Simulation summary

With DFT (LDA), we obtain for scandium trihydride (R-3c, #167) (external pressure of 10 GPa) an electronic DOS in a window of about ±0.2 eV centered on the Fermi energy of 0.095 states/eV per atom.
Calculations on MoCdN2 (P63mc, #186) (uniaxial strain ∥ [0001]: -1%) with DFT-PBEsol yield an electronic DOS in a window of about ±0.2 eV centered on the Fermi energy of 0.141 states/eV per atom, an E(ε) − E(0) of 1.856 meV atom⁻¹ and a σ_uniaxial (tensile > 0) of -4.128 GPa.
With DFT-PBEsol, we obtain for BiBaF6 (R-3m, #166) an electronic DOS in a window of about ±0.2 eV centered on the Fermi energy of 0.436 states/eV per atom.
With DFT-PBEsol, we obtain for Co3Ru (P-6m2) an electronic DOS in a window of about ±0.2 eV centered on the Fermi energy of 1.032 states/eV per atom, an average Fermi velocity of 3.348 10⁵ m/s, a spin polarisation in the vicinity of the Fermi level of -19.53 %, a largest local magnetic moment (spin contribution) of 1.609 μB and an orbital magnetic moment of the most magnetic element of 0.065 μB.